First-principles data

Q: What does GAM give for Co4CuSe8 (space group F-43m) (-1% biaxial strain in the (111) plane)?
A: The atomic volume is 20.1 Å^3/atom.

Q: What does GLLB-SC give for orthorhombic Au$_{2}$Cs$_{4}$AsP (space group Amm2) (-0.8% axial strain in the [100] direction)?
A: The theoretical VBM–CBM gap is 2.20 eV.

Q: What does LDA give for a nanosheet of Cd$_{2}$SeTe?
A: The theoretical VBM–CBM gap is 0.00 eV.

Q: What does HSEsol give for tetragonal Cu$_{5}$NiCoRu$_{3}$ (space group P4mm) (at a pressure of 8 GPa)?
A: The net spin moment is 0.66 μB per atom.

Q: What does PBEsol give for rhombohedral In$_{2}$CdCs$_{4}$Cl$_{12}$ (space group R$\bar{3}$m) (remark: doubtful)?
A: The hole eff. mass (directional harmonic avg.) is 1.616 m_e.

Q: What does MS1 give for orthorhombic InB$_{3}$N$_{4}$ (space group Amm2)?
A: The formation enthalpy is -0.33 eV/atom.

Task: estimate the r2SCAN result for cubic Cu$_{2}$YAl (space group Fm$\bar{3}$m) (in the unit cell of AlYAg$_{2}$).
Answer: DOS within ~0.2 eV of E$_{F}$ 0.419 states/eV per atom, mean Fermi velocity ⟨v$_{F}$⟩ 6.389 10⁵ m/s, C$_{11}$ 74.45 GPa, C$_{12}$ 28.51 GPa and C$_{44}$ -27.78 GPa

Q: What does r2SCAN+D3(BJ) give for hexagonal Xe (space group P6$_{3}$/mmc) (at a pressure of 3 GPa)?
A: The hole eff. mass (directional harmonic avg.) is 0.986 m_e.